{"compound": "clean strained Si(001)-(2×1), ε∥ = −3.0%", "system": "reaction Ge2H6(g) → GeH3* + GeH3* (dissociative adsorption; the two halves go to facing atoms of two dimer rows) at whichever two nearby dimer atoms give the lowest path (bare Si and bare Si), 2.22 nm² cell", "method": "r²SCAN+rVV10", "TS bond distance Ge-Si, shorter of the two bonds formed in the reaction [Å]": 2.81, "distance between Ge and Si at the transition state, the longer of two bonds the reaction forms [Å]": 3.00, "TS bond length of the Ge–Ge bond that is cleaved [Å]": 2.58, "lower bound on the size of the imaginary frequency along the reaction coordinate at the TS [cm⁻¹]": 119}